DFT results

compound	space group	system	method	ω at 50% κ$_{ph}$ accumulation (100 nm grains) [cm⁻¹]	ω at 90% κ$_{ph}$ accumulation (100 nm grains) [cm⁻¹]
orthorhombic MgMnO$_{3}$	Pnma	T/K = 600	r2SCAN+U	114	409
CsTiBr3	C2/m	at 300 K	r2SCAN+U+rVV10	60	209
monoclinic Zr(AsO$_{4}$)F	C2/m	T/K = 300	r2SCAN meta-GGA	83	291
ZnMnCr4Se8	F-43m	at 600 K	r2SCAN meta-GGA	56	123